According to r²SCAN, Au₅BaGa₂ (space group Immm) has a states at the Fermi level per eV per atom of its element (Ba 5d) of 0.51, a states at the Fermi level per eV per atom of its element (Au 5d) of 0.083, a states at the Fermi level per eV per atom of its element (Ga 4s) of 0.093 and a states at the Fermi level per eV per atom of its element (Ga 4p) of 0.55.
At the r²SCAN+U shifted to the HSE06 gap level, MnCr3O8 (space group Cmc21) shows a refractive index at 589 nm (along a) of 3.15, a refractive index at 589 nm (along b) of 3.94 and a refractive index at 589 nm (along c) of 2.91.
At the r²SCAN level, BiCuS3 (space group Pnma) shows a mean Bader charge (Bi) of 1.35 e, a mean Bader charge (Cu) of 0.53 e and a mean Bader charge (S) of -0.63 e.
According to r²SCAN, CoIr₆Zn (space group C2/m) has a resistivity times mean free path along worst axis of 23.3 ×10⁻¹⁶ Ω m².
At the r²SCAN level, SrCa2PdPt6B2 (space group R-3m) shows an interband ε2 (0.5 eV) of 47, an interband ε2 (0.75 eV) of 42, an interband ε2 (1 eV) of 48, an interband ε2 (1.25 eV) of 44, an interband ε2 (1.5 eV) of 36 and an interband ε2 (2 eV) of 16.
At the r²SCAN level, Ag₂Cs₃O₄ (space group Cmcm) shows an energy of formation of -0.90 eV/atom.
At the r²SCAN level, Ru₂Ta (space group Cmmm) shows a permittivity at 633 nm (ε1) of 4.1 and a permittivity at 633 nm (ε2) of 28.
At the r²SCAN+rVV10 level, C₁₃H₁₂O₅ (space group P2₁) shows an energy of formation of -0.32 eV/atom.
At the r²SCAN level, SrTcTeO6 (space group P312) shows a mean electron mass of 2.80 m_e.
At the r²SCAN+rVV10 level, C₈H₂CdCl₂O₄ (space group P2₁/c) shows an elastic constant (C11) of 36.4 GPa, an elastic constant (C12) of 12.7 GPa, an elastic constant (C13) of 13.6 GPa, an elastic constant (C22) of 31.1 GPa, an elastic constant (C23) of 10.1 GPa and an elastic constant (C33) of 22.4 GPa.
At the r²SCAN level, AuBa₆Pt₂Rh (space group R3) (remark: metallic, and in good metals electrons carry most of the heat) shows a bulk over shear modulus of 2.51, a longitudinal sound speed of 2.48 km/s, a transverse sound speed of 1.27 km/s, a mean sound speed of 1.42 km/s, a Debye temperature of 124 K and a minimum lattice thermal conductivity of 0.24 W/(m K).
At the r²SCAN level, HfRhSi2 (space group Cmcm) shows a states at Fermi level with spin-orbit coupling of 0.46 per eV per atom and a cohesive energy with spin-orbit coupling of 5.90 eV/atom.
According to r²SCAN+rVV10, BrClCs₆O₂ (space group R3) has a nearest neighbours (Cs–O) of 2.80 Å, a nearest neighbours (Cs–Cl) of 3.46 Å and a nearest neighbours (Cs–Br) of 3.58 Å.
At the r²SCAN level, In₅Sn₂ (space group C2/m) shows an electrons per atom (filled shells, Sn 5p) of 2.3 and a band centre from the Fermi level (filled shells, Sn 5p) of -3.01 eV.
According to r²SCAN+rVV10, BaCuSbSn (space group Cmcm) has a colour CIELAB (L*) of 76, a colour CIELAB (a*) of 2, a colour CIELAB (b*) of 0.00 and a colour CIELAB (C*) of 2.
According to r²SCAN+rVV10, F₅Ta (space group Pnma) has a bulk over shear modulus of 2.42, a longitudinal sound speed of 2.20 km/s, a transverse sound speed of 1.14 km/s, a mean sound speed of 1.27 km/s, a Debye temperature of 153 K and a minimum lattice thermal conductivity of 0.41 W/(m K).